Calculated properties

| Formula | Symmetry | Case | Theory | Remark | Result |
|---|---|---|---|---|---|
| Al₂GaInNSb₃ | Amm2 | - | PET-MAD-S 1.6 (machine-learned potential) | without LO-TO splitting | maximum zone-center phonon frequency (no LO-TO splitting) 899 cm-1 |
| ordered AlP₀.₅As₀.₅ | Pmc2₁ | external pressure of 6 GPa | DFT-PBEsol | - | minimum optical phonon frequency ω_min at the Γ point (imaginary modes negative) 59.71 cm-1; direction-averaged lattice contribution to the thermal conductivity at 300 K 30.24 W m-1 K-1; isotopically pure lattice thermal conductivity κ_pure at 300 K, averaged over x, y and z 30.24 W m-1 K-1 |
| Hf₂PtS₈Sn | C2/m | - | DFT-PBEsol | - | Debye temperature ΘD from the average sound velocity 250.6 K |
| As₂BaHfO₈ | P3̄ | - | SevenNet-0 (machine-learned potential) | - | bulk modulus B 34 GPa |